Computed values

In-Ga-O in the amorphous phase (In:Ga at. ratio 1:5), O atom (bonded to 1 In and 2 Ga; 3.47 Å from the defect) at an O vacancy holding one H (charge -1; as H on metal; the missing O was bonded to 4 Ga; nearest metals Ga at 1.4 Å, Ga at 1.8 Å, Ga at 2.3 Å, Ga at 2.5 Å and Ga at 3.3 Å)
functional: DFT (r2SCAN)
remark: such values missed their lab check; a learned potential made the glass; it may ionize in a larger cell; metals trap two of the electrons, and in HSE06 such forms are almost never as stable as charge +1
quadrupole coupling C_Q of ¹⁷O: 6.02 MHz
field-gradient asymmetry η: 0.55

In$_{2}$O$_{3}$ (amorphous), O atom (bonded to 4 In; to 3 In without the defect; 2.87 Å from the defect) at an O vacancy holding one H (charge -1; as H on metal; the missing O was bonded to 4 In; nearest metals In at 1.9 Å, In at 2.2 Å, In at 2.4 Å, In at 2.4 Å and In at 3.4 Å)
functional: HSE06 on r2SCAN geometries
remark: such values missed their lab check; a learned potential made the glass; it may ionize in a larger cell; metals trap two of the electrons, and in HSE06 such forms are almost never as stable as charge +1; includes a lasting rearrangement of the glass
quadrupole coupling C_Q of ¹⁷O: 5.07 MHz

In-Zn-O in the amorphous phase (In:Zn at. ratio 1:3), O atom (bonded to 1 In and 3 Zn; 3.54 Å from the defect) at interstitial H (charge +1; as a hydroxyl; nearest metals Zn at 2.4 Å, Zn at 2.5 Å, In at 2.6 Å, In at 2.7 Å and In at 2.7 Å)
functional: DFT (r2SCAN)
remark: such values missed their lab check; a learned potential made the glass
quadrupole coupling C_Q of ¹⁷O: -1.24 MHz
field-gradient asymmetry η: 0.71

amorphous indium gallium zinc oxide with an atomic ratio of In:Ga:Zn = 5:1:3, O atom (bonded to 3 In; to 4 In without the defect; 2.92 Å from the defect) at an O vacancy (charge +2; the missing O was bonded to 2 In and 1 Ga; nearest metals In at 1.4 Å, In at 2.5 Å, Zn at 2.9 Å, Ga at 3.0 Å and Zn at 3.3 Å)
functional: LAK on r2SCAN geometries
remark: such values missed their lab check; a learned potential made the glass; includes a lasting rearrangement of the glass
quadrupole coupling C_Q of ¹⁷O: 4.43 MHz

amorphous indium gallium zinc oxide with an atomic ratio of In:Ga:Zn = 5:1:6, O atom (bonded to 1 In, 1 Ga and 2 Zn; 3.81 Å from the defect) at interstitial H (charge +1; as a hydroxyl; nearest metals In at 2.5 Å, In at 2.6 Å, In at 2.7 Å, Ga at 2.7 Å and Zn at 3.0 Å)
functional: LAK on r2SCAN geometries
remark: such values missed their lab check; a learned potential made the glass
quadrupole coupling C_Q of ¹⁷O: 1.83 MHz

Ga-Zn-O in the amorphous phase (Ga:Zn at. ratio 5:1), O atom (bonded to 3 Ga and 1 Zn; 2.51 Å from the defect) at interstitial H (charge -1; as H on metal; nearest metals Ga at 1.6 Å, Zn at 2.2 Å, Zn at 2.8 Å, Ga at 2.9 Å and Ga at 3.0 Å)
functional: DFT (r2SCAN)
remark: such values missed their lab check; a learned potential made the glass; usually not the lowest form at this charge
quadrupole coupling C_Q of ¹⁷O: 2.07 MHz
field-gradient asymmetry η: 0.47

amorphous indium gallium zinc oxide with an atomic ratio of In:Ga:Zn = 10:1:1, O atom (bonded to 1 In, 1 Ga and 1 Zn at 1.83 to 2.13 Å), defect-free, melt-quenched sample 7
functional: r2SCAN with semicore states
remark: such values missed their lab check; a learned potential made the glass; the sign means little, as η is near 1
quadrupole coupling C_Q of ¹⁷O: -4.38 MHz

Ga-Zn-O in the amorphous phase (Ga:Zn at. ratio 1:1), O atom (bonded to 1 Ga and 2 Zn; 3.33 Å from the defect) at an O vacancy (charge 0; the missing O was bonded to 3 Ga; nearest metals Ga at 1.5 Å, Ga at 1.9 Å, Ga at 2.1 Å, Zn at 3.2 Å and Zn at 3.6 Å)
functional: LAK on r2SCAN geometries
remark: such values missed their lab check; a learned potential made the glass; includes a lasting rearrangement of the glass
quadrupole coupling C_Q of ¹⁷O: 4.13 MHz

In-Zn-O in the amorphous phase (In:Zn at. ratio 2:1), O atom (bonded to 2 In and 1 Zn; to 2 In and 2 Zn without the defect; 2.56 Å from the defect) at an O vacancy (charge +2; the missing O was bonded to 2 In and 1 Zn; nearest metals In at 2.1 Å, Zn at 2.4 Å, In at 3.0 Å, Zn at 3.0 Å and In at 3.2 Å)
functional: DFT (r2SCAN)
remark: such values missed their lab check; a learned potential made the glass; includes a lasting rearrangement of the glass
quadrupole coupling C_Q of ¹⁷O: 5.53 MHz
field-gradient asymmetry η: 0.68

In-Ga-O in the amorphous phase (In:Ga at. ratio 1:2), O atom (bonded to 2 In and 1 Ga; 3.80 Å from the defect) at interstitial H (charge +1; as a hydroxyl; nearest metals In at 2.5 Å, In at 2.5 Å, In at 2.7 Å, Ga at 2.7 Å and Ga at 2.7 Å)
functional: DFT (r2SCAN)
remark: such values missed their lab check; a learned potential made the glass
quadrupole coupling C_Q of ¹⁷O: 5.20 MHz
field-gradient asymmetry η: 0.27

amorphous Ga2O3, O atom (bonded to 3 Ga at 1.84 to 1.98 Å) (the higher in coupling of 2 such), defect-free, quenched sample 5
functional: r2SCAN with semicore states
remark: such values missed their lab check; a learned potential made the glass
quadrupole coupling C_Q of ¹⁷O: 6.82 MHz

amorphous indium gallium zinc oxide with an atomic ratio of In:Ga:Zn = 3:1:1, O atom (bonded to 2 In and 1 Zn; to 2 In, 1 Ga and 1 Zn without the defect; 2.67 Å from the defect) at an O vacancy holding two H (charge +2; as one H on metal and a hydroxyl; the missing O was bonded to 2 In and 1 Ga; nearest metals Ga at 1.7 Å, In at 2.3 Å, In at 2.9 Å, In at 3.3 Å and Zn at 3.4 Å)
functional: LAK on r2SCAN geometries
remark: such values missed their lab check; a learned potential made the glass; includes a lasting rearrangement of the glass
quadrupole coupling C_Q of ¹⁷O: 3.65 MHz

Ga-Zn-O in the amorphous phase (Ga:Zn at. ratio 1:5), O atom (bonded to 4 Zn; 3.25 Å from the defect) at an O vacancy holding one H (charge -1; as H on metal; the missing O was bonded to 4 Zn; nearest metals Zn at 1.9 Å, Zn at 2.0 Å, Zn at 2.1 Å, Zn at 2.2 Å and Zn at 3.4 Å)
functional: DFT (r2SCAN)
remark: such values missed their lab check; a learned potential made the glass; it may ionize in a larger cell; metals trap two of the electrons, and in HSE06 such forms are almost never as stable as charge +1
quadrupole coupling C_Q of ¹⁷O: -1.10 MHz
field-gradient asymmetry η: 0.63

amorphous indium gallium zinc oxide with an atomic ratio of In:Ga:Zn = 2:3:1, O atom (bonded to 1 In and 2 Ga at 1.83 to 2.10 Å), defect-free, melt-quenched sample 3
functional: LAK on r2SCAN geometries
remark: such values missed their lab check; a learned potential made the glass
quadrupole coupling C_Q of ¹⁷O: 4.42 MHz

amorphous indium gallium zinc oxide with an atomic ratio of In:Ga:Zn = 1:2:1, O atom (bonded to 1 In, 2 Ga and 1 Zn; to 1 In and 2 Ga without the defect; 3.66 Å from the defect) at an O vacancy (charge +2; the missing O was bonded to 2 Ga and 2 Zn; nearest metals Ga at 2.1 Å, Zn at 2.2 Å, Zn at 2.5 Å, Ga at 2.6 Å and Ga at 3.4 Å)
functional: DFT (r2SCAN)
remark: such values missed their lab check; a learned potential made the glass
quadrupole coupling C_Q of ¹⁷O: -2.35 MHz
field-gradient asymmetry η: 0.50

amorphous indium gallium zinc oxide with an atomic ratio of In:Ga:Zn = 4:1:1, O atom (bonded to 2 In and 2 Ga at 1.89 to 2.61 Å), defect-free, melt-quenched sample 7
functional: LAK on r2SCAN geometries
remark: such values missed their lab check; a learned potential made the glass
quadrupole coupling C_Q of ¹⁷O: 4.23 MHz